* missing O atom near the interface of amorphous HfO2 with amorphous InGa3Zn2O8, 6.3 Å from interface 2 in a-InGa3Zn2O8, coordinated by 3 Ga and 1 Zn: HSE (remark: one site in one model) total spin magnetization in charge state +1 1 μ_B, shortest Ga–Ga internuclear distance across the vacancy with defect charge q = +1 2.82 Å, largest atomic Hirshfeld spin population, on Ga, charge state +1 0.30 μ_B
* amorphous In-Ga-Zn oxide (In:Ga:Zn = 3:2:1), Zn atom (bonded to 4 O; 3.34 Å from the defect) at an O vacancy (charge 0; the missing O was bonded to 3 In and 1 Ga; nearest metals In at 1.4 Å, Ga at 2.1 Å, In at 2.3 Å, In at 2.6 Å and Zn at 3.3 Å): r²SCAN (remark: such values missed their lab check; a learned potential made the glass; it may ionize in a larger cell) QCC C_Q for Zn-67 23.9 MHz, quadrupole asymmetry parameter η 0.56
* amorphous Al2O3 with 7.2 OH per nm², reaction Hthd → thd* + H* (by O-H scission; Hthd = 2,2,6,6-tetramethyl-3,5-heptanedione (enol)), 2.22 nm² cell, gas at 10 Pa: transition-state theory on HSE06-D3(BJ)//r²SCAN+rVV10 (remark: r2SCAN+rVV10 missed its lab check on sticking probabilities; one patch of a glass that a learned potential made; the product can fall back, so it assumes a further step that takes 1 s; the slab has a lower form; with estimated vibrations) log10 of the net rate per site in s⁻¹ at 150 °C, ignoring competing reactions -9.7, log10 of the net rate per site in s⁻¹ at 250 °C, ignoring competing reactions -9.8, log10 of the net rate per site in s⁻¹ at 350 °C, ignoring competing reactions -10.7, log10 of the net rate per site in s⁻¹ at 450 °C, ignoring competing reactions -11.4
* the reaction CH3NCH* → CH2NCH* + H* on Al-terminated θ-CuAl2(001): harmonic transition-state theory on RPBE//rev-vdW-DF2 log10 k_fwd (s⁻¹) at 200 °C 3.3, log10 k_fwd (s⁻¹) at 300 °C 4.8, log10 k_fwd (s⁻¹) at 400 °C 5.9, log10 of the site-normalized backward rate constant in s⁻¹ at unit coverages, 300 °C 7.4
* a-Si3N4 with 4.3 NH2/nm² and 4.3 NH/nm², reaction [C5H7O2]* + Ru(EtCp)2 → EtCp* + [C5H7O2]Ru(EtCp) (Ru(EtCp)2 = bis(ethylcyclopentadienyl)ruthenium) at a full inhibitor layer of acetylacetone (enol) (bound by Hacac + NH2* → C5H7O2* + NH3; 3.4 per nm²), less one molecule per cell,, at a gas pressure of 10 Pa, in a 1.16 nm² simulation cell: transition-state theory on rev-vdW-DF2//r²SCAN+rVV10 (remark: not checked against measurements; from a constrained structure, not a true saddle; its edge-sharing tetrahedra may be unusually reactive; one patch of a glass that a learned potential made; the final products' energy is unknown; the slab has a lower form; with estimated vibrations) log10 of the net rate per site in s⁻¹ at 150 °C, ignoring competing reactions -69.6, log10 of the net rate per site in s⁻¹ at 250 °C, ignoring competing reactions -56.5, log10 of the net rate per site in s⁻¹ at 350 °C, ignoring competing reactions -47.7
* (110)-oriented germanium in which every top surface atom carries one H atom, etch step (*Ge)(*GeH)GeF2 + HF(g) → (*Ge)GeF3 + *GeH2 (HF breaking the Ge-Ge chain bond; once the site has reacted with 1 HF), 1.36 nm² surface cell: transition-state theory on RPBE//r²SCAN+rVV10 (remark: r2SCAN+rVV10 missed its lab check on barriers) log10(r/s⁻¹) for barrier crossing per vacant site from the gas at 1 Torr and 25 °C -21.9, log10(r/s⁻¹) for barrier crossing per vacant site from the gas at 1 Torr and 250 °C -11.4, log10(r/s⁻¹) for barrier crossing per vacant site from the gas at 1 Torr and 600 °C -5.7, log10 k (k in s⁻¹, reaction from the adsorbed state, 25 °C) -14.3
* structural model 2 of SiO2 on (001)-oriented Si, O atom (bonded to 2 Si at 1.62 to 1.64 Å with an angle of 142°; 3.5 Å from the defect's centre; 1.4 Å into the amorphous SiO2 from the interface) at a Si dangling bond (backed by three Si, a model of the Pb1 centre) (charge +1; 1.4 Å into the Si from the interface) in a stack: HSE (remark: one small model of the interface) ground-state IAO charge of O -0.90 e
* α-cristobalite SiO2(101) with 4.9 single silanols per nm², O atom (in C2F3O2; bonded to C; accepting an H bond from O) of the adsorbed product of the step OH* + CF3COOH → O2CCF3* + H2O, coverage 0.61 per nm²: r²SCAN on r²SCAN+rVV10 geometries (remark: the product may have lower forms) ground-state QTAIM charge of O -1.16 e, net Bader charge of the core-ionized oxygen atom, core-hole charge included -0.65 e, increase in the adsorbate's Bader electron population with the core hole (an overestimate of the charge transfer) 0.12
* (413) twin interface in C11b-type WSi2: RPBE (remark: not checked against measurements) interfacial work of separation 2.73 J/m2
* subsurface interstitial C under the Ru/Si-terminated CsCl-type RuSi(110) surface, energetically most favourable site up to 2.15 Å into the slab, at 1.4 C atoms per square nanometre: rev-vdW-DF2 (remark: this method missed its lab check on pure metals) absorption energy (μ_C = E(CH4) − 2 E(H2), gas-phase references, exothermic negative) 3.11 eV, E_rel with respect to C_ads 0.84 eV
* clean Ru(0001), RuO4 adsorbed on a full inhibitor layer of butanethiol (bound by BuSH → C4H9S* + ½ H2; 5.7 per nm²), 1.57 nm² supercell: transition-state theory on rev-vdW-DF2//r²SCAN+rVV10 (remark: not checked against measurements; each molecule is taken to wait as the bound ion; it binds more strongly between the inhibitors; the adsorbed precursor is ionized, so this holds only at about one per cell; with estimated vibrations) Arrhenius E_des for intact molecular desorption at 250 °C 0.88 eV, log10 of the molecular desorption rate constant in s⁻¹ at 150 °C 4.9, log10 of the molecular desorption rate constant in s⁻¹ at 250 °C 7.0, log10 of the molecular desorption rate constant in s⁻¹ at 350 °C 8.3
* first transition state in the aqueous cleavage of the Si-F bond of Si(OH)2F-F by water, 3 further explicit waters, in pure water, associative path; at this point: Si-O forms: B3LYP-D4/C-PCM distance between the central Si and the leaving F 1.613 Å, imaginary-mode frequency ν_i (magnitude) 32 1/cm, forming Si–O bond distance 2.365 Å, entering group–reaction centre–leaving group angle 78 degrees